Computed values

formula & symmetry & case & functional & remark & result \\
\hline
CsLaCdCl6 & P312 & - & MACE-MPA-0 (machine-learned potential) & - & Hill shear modulus 4.64 GPa; Hill-averaged Young's modulus 11.86 GPa; elastic constant C$_{11}$ 20.98 GPa; elastic constant C$_{12}$ 9.68 GPa; elastic constant C$_{13}$ 4.18 GPa; elastic constant C$_{33}$ 10.07 GPa \\
Zr2CrWN4 & C2/m & - & SevenNet-l3i5 (machine-learned potential) & - & Hill shear modulus 47.70 GPa; Hill-averaged Young's modulus 133.0 GPa; ν (Hill average) 0.394; isotropic aggregate V$_{P}$ 5.477 km/s; transverse sound velocity v$_{t}$ of the polycrystalline aggregate 2.291 km/s; θ$_{D}$^el 348.7 K \\
Sr2Cr3O3S2 & Pbam & - & PET-OMat-S (machine-learned potential) & - & Hill shear modulus 29.20 GPa; Hill-averaged Young's modulus 76.34 GPa; ν (Hill average) 0.307; isotropic aggregate V$_{P}$ 4.827 km/s; transverse sound velocity v$_{t}$ of the polycrystalline aggregate 2.546 km/s; θ$_{D}$^el 333.9 K \\
FeCoIn & P3m1, No. 156 & - & PET-OMat-S (machine-learned potential) & - & Hill shear modulus 43.02 GPa; Hill-averaged Young's modulus 115.5 GPa; elastic constant C$_{11}$ 214.8 GPa; elastic constant C$_{12}$ 90.40 GPa; elastic constant C$_{13}$ 72.81 GPa; elastic constant C$_{33}$ 202.3 GPa \\
ZrFe2Sn & Fm-3m & - & PET-OMat-S (machine-learned potential) & - & Hill shear modulus 96.79 GPa; Hill-averaged Young's modulus 238.8 GPa; elastic constant C$_{11}$ 283.4 GPa; elastic constant C$_{12}$ 82.51 GPa; elastic constant C$_{44}$ 94.43 GPa; ν (Hill average) 0.234 \\
Au$_{2}$SnBi & P$\bar{6}$m2, No. 187 & P$\bar{6}$m2 site ordering, fraction of unlike pairs = 50% & PET-OMat-S (machine-learned potential) & - & Hill shear modulus 10.56 GPa; Hill-averaged Young's modulus 30.10 GPa; Γ-point frequency of the computational cell's topmost phonon branch 151.3 cm⁻¹; energy relative to the ordered P3m1 structure 0.228 meV per atom; ν (Hill average) 0.425; isotropic aggregate V$_{P}$ 2.606 km/s \\
Ba$_{3}$Te$_{2}$O$_{9}$ & R$\bar{3}$m, No. 166 & - & PET-OMat-S (machine-learned potential) & - & Hill shear modulus 46.71 GPa; Hill-averaged Young's modulus 117.4 GPa; elastic constant C$_{11}$ 173.9 GPa; elastic constant C$_{12}$ 48.53 GPa; elastic constant C$_{13}$ 42.64 GPa; elastic constant C$_{33}$ 120.7 GPa \\
CrNi6Sn & P4/mmm & - & PET-OMat-S (machine-learned potential) & - & Hill shear modulus 81.59 GPa; Hill-averaged Young's modulus 211.8 GPa; elastic constant C$_{11}$ 252.9 GPa; elastic constant C$_{12}$ 131.5 GPa; elastic constant C$_{13}$ 140.3 GPa; elastic constant C$_{33}$ 243.6 GPa \\
Nb$_{3}$CrN$_{3}$ & Immm, No. 71 & - & SevenNet-l3i5 (machine-learned potential) & - & Hill shear modulus 101.0 GPa; Hill-averaged Young's modulus 267.6 GPa; ν (Hill average) 0.324; isotropic aggregate V$_{P}$ 7.081 km/s; transverse sound velocity v$_{t}$ of the polycrystalline aggregate 3.611 km/s; θ$_{D}$^el 535.0 K \\
ScAl$_{6}$GaN$_{8}$ & P3m1, No. 156 & - & SevenNet-0+D3(BJ) (machine-learned potential) & - & Hill shear modulus 87.97 GPa; Hill-averaged Young's modulus 229.8 GPa; elastic constant C$_{11}$ 330.9 GPa; elastic constant C$_{12}$ 149.6 GPa; elastic constant C$_{13}$ 120.9 GPa; elastic constant C$_{33}$ 335.8 GPa \\
Cd$_{3}$SbBr$_{3}$ & Pm$\bar{3}$m, No. 221 & - & PET-OMat-S (machine-learned potential) & - & Hill shear modulus 16.37 GPa; Hill-averaged Young's modulus 42.46 GPa; elastic constant C$_{11}$ 66.94 GPa; elastic constant C$_{12}$ 18.77 GPa; elastic constant C$_{44}$ 12.59 GPa; ν (Hill average) 0.297 \\
MgRhCuZn & Pmmm, No. 47 & - & SevenNet-l3i5 (machine-learned potential) & - & Hill shear modulus 40.06 GPa; Hill-averaged Young's modulus 108.1 GPa; ν (Hill average) 0.349; isotropic aggregate V$_{P}$ 4.825 km/s; transverse sound velocity v$_{t}$ of the polycrystalline aggregate 2.326 km/s; θ$_{D}$^el 320.3 K \\
Zr2Nb2FeCo & P4212 & - & PET-OMat-S (machine-learned potential) & - & Hill shear modulus 22.55 GPa; Hill-averaged Young's modulus 64.19 GPa; elastic constant C$_{11}$ 177.5 GPa; elastic constant C$_{12}$ 154.4 GPa; elastic constant C$_{13}$ 104.5 GPa; elastic constant C$_{33}$ 182.3 GPa \\
Co$_{4}$Pt$_{5}$Cd & P4/mmm, No. 123 & - & PET-OMat-S (machine-learned potential) & - & Hill shear modulus 75.26 GPa; Hill-averaged Young's modulus 197.3 GPa; elastic constant C$_{11}$ 325.0 GPa; elastic constant C$_{12}$ 73.77 GPa; elastic constant C$_{13}$ 133.3 GPa; elastic constant C$_{33}$ 234.2 GPa \\
Ba2AgLiTe2F2 & P-4m2 & - & SevenNet-l3i5 (machine-learned potential) & - & Hill shear modulus 16.52 GPa; Hill-averaged Young's modulus 43.36 GPa; elastic constant C$_{11}$ 70.92 GPa; elastic constant C$_{12}$ 21.92 GPa; elastic constant C$_{13}$ 29.17 GPa; elastic constant C$_{33}$ 48.06 GPa \\
LaCdGa$_{2}$Al$_{4}$ & P4/mmm, No. 123 & - & MACE-MPA-0 (machine-learned potential) & doubtful: it relaxed to a cell whose proportions differ from the given one's by over 8% & Hill shear modulus 23.23 GPa; Hill-averaged Young's modulus 62.67 GPa; elastic constant C$_{11}$ 100.9 GPa; elastic constant C$_{12}$ 39.43 GPa; elastic constant C$_{13}$ 65.33 GPa; elastic constant C$_{33}$ 79.98 GPa \\